hydroxylated rutile SnO2(110), with 4.7 terminal OH and 4.7 bridging OH per nm², ordered monolayer of the silanetriol C8H20O3Si (O-H* + R-Si(OH)3 → O-Si(OH)2R* + H2O, R = octyl), packing density 4.66 molecules/nm², 2 per supercell; rev-vdW-DF2 (remark: not checked against measurements; sensitive to the slab's thickness; the silanes aren't cross-linked); energy change per molecule on reaction of the gas with the uncoated surface (negative if energy is released) -0.80 eV; reaction energy per unit area relative to the uncoated surface and gas-phase molecules (negative = favorable) -3.7 eV/nm²
uncoated RuO2(110) substrate, ordered monolayer of the thiol C18H38S (R-SH → RS* + H*, R = octadecyl, H* on a surface anion), packing density 5.1 molecules/nm², 2 per supercell; BEEF-vdW on rev-vdW-DF2 geometries (remark: not checked against measurements; r2SCAN+rVV10's magnetism here may be an artefact; without spin, though the layer may be magnetic); energy change per molecule on reaction of the gas with the uncoated surface (negative if energy is released) -2.56 eV
α-Al2O3(0001) (hydroxylated, 15.3 μ-OH/nm²), ordered monolayer of the silanetriol C11H27NO3Si (O-H* + R-Si(OH)3 → O-Si(OH)2R* + H2O, R = 11-aminoundecyl), packing density 5.11 molecules/nm², 1 per supercell; optB88-vdW on rev-vdW-DF2 geometries (remark: not checked against measurements; the silanes aren't cross-linked); energy change per molecule on reaction of the gas with the uncoated surface (negative if energy is released) -1.36 eV
bare Mo(110) substrate, ordered monolayer of the thiol C7H8S (R-SH → RS* + ½ H2, R = benzyl), packing density 4.09 molecules/nm², 2 per supercell; r²SCAN+rVV10 on rev-vdW-DF2 geometries (remark: not checked against measurements); energy change per molecule on reaction of the gas with the uncoated surface (negative if energy is released) -3.12 eV; work function Φ of the uncoated substrate 4.77 eV
uncoated NiAl(110) substrate, ordered monolayer of the thiol C11H24S (R-SH → RS* + ½ H2, R = undecyl), packing density 4.33 molecules/nm², 1 per supercell; r²SCAN+rVV10 on rev-vdW-DF2 geometries (remark: not checked against measurements); energy change per molecule on reaction of the gas with the uncoated surface (negative if energy is released) -2.06 eV; work function Φ of the uncoated substrate 4.90 eV
uncoated RuAl(110) substrate, ordered monolayer of the thiol C12H26S (R-SH → RS* + ½ H2, R = dodecyl), packing density 5.32 molecules/nm², 2 per supercell; BEEF-vdW on rev-vdW-DF2 geometries (remark: not checked against measurements; r2SCAN+rVV10's magnetism here may be an artefact); energy change per molecule on reaction of the gas with the uncoated surface (negative if energy is released) -2.26 eV; work function Φ of the uncoated substrate 4.91 eV
bare Pd(111), ordered monolayer of the amine C10H6F17N (R-NH2 → RNH2*, R = 1H,1H,2H,2H-perfluorodecyl), 3.81 molecules per nm², 1 per cell; r²SCAN+rVV10 on rev-vdW-DF2 geometries (remark: not checked against measurements; r2SCAN+rVV10's magnetism here may be an artefact); energy change per molecule on reaction of the gas with the uncoated surface (negative if energy is released) -2.00 eV; work function Φ of the uncoated substrate 5.35 eV
bare Cu(100) substrate, ordered monolayer of the phosphonic acid C11H26NO3P (R-PO(OH)2 → RPO3H* + ½ H2, R = 11-aminoundecyl), packing density 4.51 molecules/nm², 2 per supercell; BEEF-vdW on rev-vdW-DF2 geometries (remark: not checked against measurements); energy change per molecule on reaction of the gas with the uncoated surface (negative if energy is released) -2.01 eV; work function Φ of the uncoated substrate 4.73 eV
bare Pt(111) substrate, ordered monolayer of C6H6O (R-OH → RO* + ½ H2, R = phenyl), packing density 5 molecules/nm², 2 per supercell; optB88-vdW on rev-vdW-DF2 geometries (remark: not checked against measurements); energy change per molecule on reaction of the gas with the uncoated surface (negative if energy is released) -0.18 eV
bare Ir(111), ordered monolayer of the sulfonic acid C4H10O3S (R-SO3H → RSO3* + ½ H2, R = butyl), 5.24 molecules per nm², 1 per cell; r²SCAN+rVV10 on rev-vdW-DF2 geometries (remark: not checked against measurements; a thicker slab probably binds a little more strongly); energy change per molecule on reaction of the gas with the uncoated surface (negative if energy is released) -1.42 eV
clean monoclinic ZrO2(001), ordered monolayer of the carboxylic acid C9H18O2 (R-COOH → RCOO* + H*, R = octyl, H* on a surface anion), packing density 2.48 molecules/nm², 2 per supercell; rev-vdW-DF2 (remark: not checked against measurements; the surface may rebuild to a lower form; includes a rearrangement of the surface); energy change per molecule on reaction of the gas with the uncoated surface (negative if energy is released) -2.93 eV; reaction energy per unit area relative to the uncoated surface and gas-phase molecules (negative = favorable) -7.3 eV/nm²
uncoated GaN(10-10) substrate, ordered monolayer of the carboxylic acid C8H8O2 (R-COOH → RCOO* + H*, R = benzyl, H* on a surface anion), packing density 3.04 molecules/nm², 1 per supercell; optB88-vdW on rev-vdW-DF2 geometries (remark: not checked against measurements); energy change per molecule on reaction of the gas with the uncoated surface (negative if energy is released) -4.14 eV
bare MgO(100), ordered monolayer of the amine C6H7N (R-NH2 → RNH2*, R = phenyl), 3.25 molecules per nm², 2 per cell; rev-vdW-DF2 (remark: not checked against measurements); energy change per molecule on reaction of the gas with the uncoated surface (negative if energy is released) -0.94 eV; reaction energy per unit area relative to the uncoated surface and gas-phase molecules (negative = favorable) -3.1 eV/nm²
bare β-Ga2O3(010), ordered monolayer of the alcohol C12H26O (R-OH → RO* + H*, R = dodecyl, H* on a surface anion), packing density 1.46 molecules/nm², 1 per supercell; r²SCAN+rVV10 on rev-vdW-DF2 geometries (remark: not checked against measurements; the uncoated surface has a lower, rebuilt form; includes a rearrangement of the surface); energy change per molecule on reaction of the gas with the uncoated surface (negative if energy is released) -3.54 eV
bare Nb(110), ordered monolayer of the carboxylic acid C5H10O2 (R-COOH → RCOO* + ½ H2, R = butyl), 3.72 molecules per nm², 2 per cell; BEEF-vdW on rev-vdW-DF2 geometries (remark: not checked against measurements; a carboxylate has bent over, and binds through its carbon too); energy change per molecule on reaction of the gas with the uncoated surface (negative if energy is released) -2.90 eV
bare tetragonal SrTiO3(001), SrO-ended, ordered monolayer of the carboxylic acid C7H6O2 (R-COOH → RCOO* + H*, R = phenyl, H* on a surface anion), 3.3 molecules per nm², 1 per cell; rev-vdW-DF2 (remark: not checked against measurements); energy change per molecule on reaction of the gas with the uncoated surface (negative if energy is released) -2.47 eV; reaction energy per unit area relative to the uncoated surface and gas-phase molecules (negative = favorable) -8.1 eV/nm²